* CrB4 (chromium boride) [P42/mnm, No. 136]: r2SCAN meta-GGA magnetic moment per atom 0.00 μB/atom
* Na3Mo2Br9 (sodium molybdenum bromide) [P1, No. 1]: r2SCAN+rVV10 magnetic moment per atom 0.00 μB/atom
* CuSeO4·H2O [P-1, No. 2]: r2SCAN+rVV10 magnetic moment per atom 0.00 μB/atom
* ordered BaHf0.5Ti0.5O3 [P4mm, No. 99]: r2SCAN meta-GGA magnetic moment per atom 0.00 μB/atom
* Be3P2 (beryllium phosphide) [I-42d, No. 122]: r2SCAN meta-GGA magnetic moment per atom 0.00 μB/atom
* Be3B2O6 [C2]: r2SCAN meta-GGA magnetic moment per atom 0.00 μB/atom
* intermetallic Ti3Os2Cu2 [I4/mmm, No. 139]: DFT (PBE) magnetic moment per atom 0.00 μB/atom
* intermetallic Rh2HgBi6 [R-3, No. 148]: r2SCAN+D4 magnetic moment per atom 0.00 μB/atom
* TaBr2F2 [Cmce]: r2SCAN+rVV10 magnetic moment per atom 0.00 μB/atom
* Rb2HfF6 (rubidium hafnium fluoride) [Fm-3m, No. 225]: r2SCAN+rVV10 magnetic moment per atom 0.00 μB/atom
* Co3V3O8 (cobalt vanadium oxide) [R-3m, No. 166]: r2SCAN meta-GGA (remark: the magnetic order is undecided) magnetic moment per atom 0.29 μB/atom
* Pt2ThO6 [P21/m]: r2SCAN+rVV10 magnetic moment per atom 0.00 μB/atom